First-principles data

## reaction Ru(dmbd)* + O* → Ru(CH3C(CH)C(CH2)CH3)* + OH* on Ru(10-15), dmbd: 2,3-dimethylbutadiene
harmonic transition-state theory on RPBE//rev-vdW-DF2 results
log10 of the forward rate constant in s⁻¹ (200 °C, per site at unit coverages): -1.2
log10 of the forward rate constant in s⁻¹ (300 °C, per site at unit coverages): 1.3
log10 of the forward rate constant in s⁻¹ (400 °C, per site at unit coverages): 3.1
log10 of the backward rate constant in s⁻¹ (300 °C, per site at unit coverages): 2.7

## *MoOI$_2$ → *MoI$_2$ + *O over Mo(110)
harmonic transition-state theory on RPBE//rev-vdW-DF2 results
remark: the saddle has no imaginary mode on a rigid slab
log10 of the forward rate constant in s⁻¹ (200 °C): 11.5
log10 of the forward rate constant in s⁻¹ (300 °C): 11.7
log10 of the forward rate constant in s⁻¹ (400 °C): 11.8